Calculated properties

PBEsol run on HfO₂:Mg (3.12 cat%) in the monoclinic P21/c phase with compensating V_O on 1.56% of sites, ε_xx = ε_yy = +3% referred to the polar phase's (111) plane, this phase's own lowest-energy orientation, one SQS realization, Hf₃₁MgO₆₃ (remark: not checked against measurements) finished: relative energy (polar Pca2_1 film = 0) = -56.6 meV per formula unit
r²SCAN run on m-phase HfO₂ with P21/c symmetry, on a (111) polar-phase template at -2% epitaxial strain, each phase in its own minimum-energy orientation (remark: not checked against measurements; the monoclinic phase is strongly distorted) finished: relative energy (polar Pca2_1 film = 0) = -7.0 meV per formula unit
LDA run on titanium-doped tetragonal-phase ZrO₂ (P42/nmc), doping level 6.25% of cation sites, ε_xx = ε_yy = +1% referred to the polar phase's (001) plane, this phase's own lowest-energy orientation, one SQS realization, Zr₃₀Ti₂O₆₄ (remark: the same calculation in r2SCAN+rVV10 missed its lab check; the tetragonal cell is distorted, and is tetragonal only on average) finished: relative energy (polar Pca2_1 film = 0) = 19.2 meV per formula unit
r²SCAN+rVV10 run on tetragonal (P42/nmc) ZrO2 with Mg on 3.12% of the cation sites and compensating vacancies on 1.56% of the O sites, clamped to the polar phase's (001) plane at -1% biaxial strain, in its own lowest orientation, one quasi-random Zr31MgO63 cell (remark: this method missed its lab check) finished: relative energy (polar Pca2_1 film = 0) = 15.2 meV per formula unit
r²SCAN+rVV10 run on HfO₂:Ce (6.25 cat%) in the monoclinic P21/c phase, ε_xx = ε_yy = -3% referred to the polar phase's (001) plane, this phase's own lowest-energy orientation, one SQS realization, Hf₃₀Ce₂O₆₄ (remark: not checked against measurements) finished: relative energy (polar Pca2_1 film = 0) = -18.3 meV per formula unit
PBEsol run on Hf₀.₅Zr₀.₅O₂:Mg (3.12 cat%) in the monoclinic P21/c phase with compensating V_O on 1.56% of sites, ε_xx = ε_yy = -3% referred to the polar phase's (001) plane, this phase's own lowest-energy orientation, one SQS realization, Zr₁₆Hf₁₅MgO₆₃ (remark: not checked against measurements) finished: relative energy (polar Pca2_1 film = 0) = -41.4 meV per formula unit
r²SCAN run on orthorhombic antipolar HfO₂ (space group No. 61, Pbca) containing barium on 3.12% of its cation sites and charge-balancing oxygen vacancies on 1.56% of its O sites, ε_xx = ε_yy = -3% referred to the polar phase's (001) plane, this phase's own lowest-energy orientation, one SQS realization, Hf₃₁BaO₆₃ (remark: not checked against measurements) finished: relative energy (polar Pca2_1 film = 0) = -87.6 meV per formula unit
HSE06 on r²SCAN+rVV10 geometries run on Hf₀.₅Zr₀.₅O₂:Gd (6.25 cat%) in the monoclinic P21/c phase with compensating V_O on 1.56% of sites, ε_xx = ε_yy = +3% referred to the polar phase's (001) plane, this phase's own lowest-energy orientation, one SQS realization, Hf₁₅Zr₁₅Gd₂O₆₃ (remark: not checked against measurements) finished: relative energy (polar Pca2_1 film = 0) = -113.3 meV per formula unit
PBEsol run on HfO₂:Si (6.25 cat%) in the monoclinic P21/c phase, ε_xx = ε_yy = 0% referred to the polar phase's (111) plane, this phase's own lowest-energy orientation, one SQS realization, Hf₃₀Si₂O₆₄ (remark: not checked against measurements; the monoclinic phase is strongly distorted) finished: relative energy (polar Pca2_1 film = 0) = 3.3 meV per formula unit
HSE06 on r²SCAN+rVV10 geometries run on polar Pca2₁ ZrO₂ containing Sc on 6.25% of cation sites together with compensating O-site vacancies on 1.56% of O sites, ε_xx = ε_yy = +1% referred to the polar phase's (001) plane, this phase's own lowest-energy orientation, one SQS realization, Zr₃₀Sc₂O₆₃ (remark: not checked against measurements) finished: relative energy (polar Pca2_1 film = 0) = -5.8 meV per formula unit
PBEsol run on polar orthorhombic (Pca21) Hf0.5Zr0.5O2 with Ti on 6.25% of the cation sites, clamped to the polar phase's (001) plane at +1% biaxial strain, in its own lowest orientation, one quasi-random Hf15Zr15Ti2O64 cell (remark: not checked against measurements) finished: relative energy (polar Pca2_1 film = 0) = -4.3 meV per formula unit
r²SCAN run on polar Pca2₁ Hf₀.₅Zr₀.₅O₂ containing Ga on 6.25% of cation sites together with compensating O-site vacancies on 1.56% of O sites, ε_xx = ε_yy = +1% referred to the polar phase's (001) plane, this phase's own lowest-energy orientation, one SQS realization, Hf₁₅Zr₁₅Ga₂O₆₃ (remark: not checked against measurements) finished: relative energy (polar Pca2_1 film = 0) = -4.9 meV per formula unit
LDA run on yttrium-doped tetragonal Hf₀.₅Zr₀.₅O₂ (space group P42/nmc) with Y on 6.25% of its cation sites and compensating vacancies on 1.56% of its O sites, ε_xx = ε_yy = +1% referred to the polar phase's (001) plane, this phase's own lowest-energy orientation, one SQS realization, Hf₁₅Zr₁₅Y₂O₆₃ (remark: the same calculation in r2SCAN+rVV10 missed its lab check; the tetragonal cell is distorted, and is tetragonal only on average) finished: relative energy (polar Pca2_1 film = 0) = 26.9 meV per formula unit
LDA run on polar Pca2₁ HfO₂ containing Ca on 3.12% of cation sites together with compensating O-site vacancies on 1.56% of O sites, ε_xx = ε_yy = +1% referred to the polar phase's (001) plane, this phase's own lowest-energy orientation, one SQS realization, Hf₃₁CaO₆₃ (remark: not checked against measurements) finished: relative energy (polar Pca2_1 film = 0) = -5.6 meV per formula unit
HSE06 on r²SCAN+rVV10 geometries run on polar orthorhombic (Pca21) HfO2 with Sr on 3.12% of the cation sites and compensating vacancies on 1.56% of the O sites, clamped to the polar phase's (001) plane at -2% biaxial strain, in its own lowest orientation, one quasi-random Hf31SrO63 cell (remark: not checked against measurements) finished: relative energy (polar Pca2_1 film = 0) = -34.3 meV per formula unit
r²SCAN+rVV10 run on HfO₂:Al (6.25 cat%) in the monoclinic P21/c phase with compensating V_O on 1.56% of sites, ε_xx = ε_yy = +1% referred to the polar phase's (001) plane, this phase's own lowest-energy orientation, one SQS realization, Hf₃₀Al₂O₆₃ (remark: not checked against measurements) finished: relative energy (polar Pca2_1 film = 0) = -41.0 meV per formula unit